When SiHI3 adsorbed on Ni-terminated δ-Ni2Si(100) (axes b < a < c) is calculated with detailed balance with unit sticking on r2SCAN+rVV10//rev-vdW-DF2 (remark: the same calculation in rev-vdW-DF2 missed its lab check on binding energies; some starts fell apart, so it may be short-lived), the log10 k_des (s⁻¹) at 200 °C is -10.2, the log10 k_des (s⁻¹) at 300 °C is -5.5 and the log10 k_des (s⁻¹) at 400 °C is -2.2.

We ran detailed balance with unit sticking on optB88-vdW//rev-vdW-DF2 on NH3/CoSi2(110) with mixed Co/Si termination (remark: the same calculation in rev-vdW-DF2 missed its lab check on binding energies) and found that its log10 k_des (s⁻¹) at 200 °C is 5.3, its log10 k_des (s⁻¹) at 300 °C is 7.0 and its log10 k_des (s⁻¹) at 400 °C is 8.2.